With rev-vdW-DF2, we obtain for SiCl₂I* → SiCl₂* + I* on the Si-terminated Mo₃Si(110) surface a length of the breaking Si-I bond in the transition state of 3.21 Å, an imaginary frequency of the transition state (magnitude, rigid slab) of 59 cm⁻¹, a net charge on the adsorbate at the saddle point (Bader partitioning) of -0.51 e and a ZPE correction to E_a,fwd of -0.01 eV.

With ωB97M-V/SMD//B3LYP-D4 with no outer waters, we obtain for [Zn(P₂O₇)(H₂O)₄]2- (solvent: water) (octahedral, singlet, ligand bound by 2 phosphoryl O; ligand, in any protonation state: pyrophosphate) a Zn partial atomic charge (IAO) of 1.56 e, a net charge on the P₂O₇ ligand from IAO population analysis of -3.57 e, an average intrinsic atomic orbital (IAO) charge per coordinated water molecule of 0.00 e and an IAO charge on the most positive H of 0.430 e.

With PBEsol on HSE06 geometries, we obtain for a Feᵢ center in Si-I (charge 0, spin 1, about Td symmetry, nucleus: Si with 4 Si at 2.36 Å, 6.09 Å from the atom with the most spin, mean of 24 alike) a Voronoi spin population of the atom of 0.000 electrons.

Calculations on vacancy-compensated Mg-doped ZrO₂ (monoclinic, P21/c) with 9.38% Mg on cation sites and 4.69% vacancies on O sites (stress-free, one quasi-random Zr29Mg3O61 cell) with HSE06 hybrid DFT (remark: not checked against measurements) yield a minimum pseudocubic lattice parameter of 5.156 Å, a second-longest pseudocubic lattice parameter of 5.170 Å and a pseudocubic long-axis length of 5.302 Å.

Calculations on the gas-phase dissociative electron attachment e⁻ + MoI2 → MoI + I⁻ with PBE0-D3(BJ)//ωB97X-D3(BJ) (remark: not checked against measurements) yield a thermochemical onset at 0 K of -0.39 eV.

With HSE06 hybrid DFT, we obtain for a vacancy of Si next to interstitial H in 4H-SiC (P63mc) (4H polytype, charge -1, spin 1, on the hexagonal site of Si, about C3v symmetry, nucleus: C with 3 Si at 1.83 Å, with the most spin, mean of 3 alike) a ¹³C hyperfine A-tensor eigenvalue closest to zero of 35.6 MHz, an A(¹³C) principal value (second largest in magnitude) of 36.4 MHz, a largest-magnitude principal value of the ¹³C hyperfine tensor of 106 MHz and a core-polarization contribution to the ¹³C isotropic hyperfine coupling constant of -26.6 MHz.

With r2SCAN+rVV10, we obtain for a β-Si₃N₄(101̄0) slab with 1.5 HCl adsorbed per nm² of its initially bare face (1.32 nm² cell) (remark: a rebuilt layer, which a real surface needn't reach) a mean net atomic charge (Bader) before modification, surface Si that gains 1 added Cl neighbours of 3.12 e, a ⟨q_Bader⟩ after modification, surface Si coordinated by 1 added Cl of 3.19 e, a mean d(Si–N) of intact back bonds, pre-modification, surface Si receiving 1 added Cl of 1.644 Å and an average length of the unbroken Si–N back bonds after surface modification, for surface Si atoms with 1 added Cl attached of 1.719 Å.

Calculations on a free-standing slab model of the anatase (I41/amd) TiO₂ (110) surface containing 10 cation layers (bare) with HSE06 on r2SCAN+rVV10 geometries (remark: not checked against measurements; the k-mesh can miss a band edge) yield an EA (bulk band edge, mean of both faces) of 4.32 eV.

Calculations on the isolated neutral B–Sr diatomic system (lowest electronic state found, classical scattering by the repulsive part of the potential, by centre-of-mass energy) with scalar-relativistic Hartree-Fock (remark: not checked against measurements) yield a momentum-transfer cross section at 100 eV of 2.58 Å², a momentum-transfer cross section at 300 eV of 1.37 Å², a momentum-transfer cross section at 1000 eV of 0.594 Å² and a momentum-transfer cross section at 3000 eV of 0.243 Å².

With HSE06 ΔSCF on r2SCAN geometries, we obtain for an O atom (neighbours Zn at 2.01 Å (which has 4 O), Zn at 2.10 Å (4 O), In at 2.13 Å (4 O), In at 2.28 Å (6 O); 2.85 Å from the defect) at an O vacancy (charge 0; the missing O was bonded to 1 In, 1 Ga and 2 Zn; nearest metals Ga at 1.6 Å, Zn at 1.8 Å, In at 2.2 Å, Zn at 2.6 Å and Ga at 3.5 Å) in low-density amorphous InGaZnO₄ (5.53 g/cm³) (remark: not checked against measurements; a learned potential made the glass) an O 1s core-level shift (CLS) from the mean O binding energy in the pristine film of 0.15 eV.

Calculations on the gas-phase dissociative ionization e⁻ + GaCl2(Me-amd) → GaCl(Me-amd)⁺ + Cl + 2 e⁻ (Me-amd: N,N'-dimethylacetamidinato) with PBE0-D3(BJ)//ωB97X-D3(BJ) (remark: not checked against measurements) yield a thermochemical onset at 0 K of 10.51 eV.

Calculations on vacancy-compensated Ca-doped Hf₀.₅Zr₀.₅O₂ (monoclinic, P21/c) with 3.12% Ca on cation sites and 1.56% vacancies on O sites (clamped to the polar phase's (111) plane at +2% biaxial strain, in its own lowest orientation, one quasi-random Zr16Hf15CaO63 cell) with r2SCAN+rVV10 (remark: not checked against measurements) yield a theoretical band gap (counting any defect levels) of 3.99 eV.